Simulation summary

monoclinic C22H12S2 in P2_1, 2 GPa
functional: vdW-DF-cx
calculated Eg: 1.29 eV

trigonal PtGe4 in P3_121
functional: SevenNet-0 (machine-learned potential)
ΔHf: -0.18 eV/atom

orthorhombic Fe2Co3Ga in Cmmm
functional: r2SCAN
magnetization M: 1.67 μ_B/atom

trigonal InSnO3 in P-31m
functional: LAK
me*: 0.23 m_e

orthorhombic zirconium disulphide (ZrS2) in Pmmn
functional: r2SCAN
calculated Eg: 0.96 eV
observed: ZrS2 (P-3m1): band gap = 1.7 eV

tetragonal SrCaCu4O4 in I-4m2, applied [100]–[001] shear of +2.25%
functional: PET-OMAD-S (machine-learned potential)
strain energy: -0.092 meV atom⁻¹
tangential stress: 0.472 GPa

rhombohedral CaZn2Ga in R-3m
functional: HSE06
calculated Eg: 0.00 eV

tetragonal MnNi6Cu in P4/mmm
functional: PBEsol
remark: without LO-TO splitting
ω_max(Γ): 299 1/cm

rhombohedral SrPdSb2O6 in R3
functional: vdW-DF2
remark: doubtful: the cell is unstable against strain in DFT
elastic constant C11: 70.42 GPa
elastic constant C12: 55.99 GPa
elastic constant C13: 13.34 GPa
elastic constant C33: 33.72 GPa
elastic constant C44: 10.15 GPa

rhombohedral PuB2C in R-3m, +1.5% (10-10) biaxial strain
functional: PET-OMat-S (machine-learned potential)
cell volume per atom: 11.4 Å³ per atom

HgZn3SSe3 in Cm
functional: r2SCAN
cell volume per atom: 23.4 Å³ per atom

tetragonal PtPd2In in P4/mmm
functional: LDA
calculated Eg: 0.00 eV

tetragonal Mo3Cr2 in P4/mmm, uniaxial strain ε = +1.2% along [001]
functional: OFR2
cell volume per atom: 13.8 Å³ per atom

C2As2F12N2Te4 in P21/c
functional: HSE06+D3(BJ)
remark: without LO-TO splitting
ω_max(Γ): 2458 1/cm

NiAs-type scandium monotelluride in P6_3/mmc, uniaxial strain ε = -0.8% along [11-20]
functional: r2SCAN
remark: doubtful
lattice parameter c: 6.958 Å
observed: unstrained ScTe (NiAs type, P63/mmc): a = 4.12, c = 6.748 Å

BaSrZr3O8 in Cm
functional: r2SCAN
me*: 1.71 m_e